| Compound | Space group | Functional | Refractive index from the r2SCAN meta-GGA | Optical birefringence from the r2SCAN functional |
|---|---|---|---|---|
| rubidium titanium vanadium oxide Rb2TiV2O8 | P4bm | r²SCAN, on the structure from r²SCAN, of the electrons alone, at long wavelengths | 1.786 | 0.207 |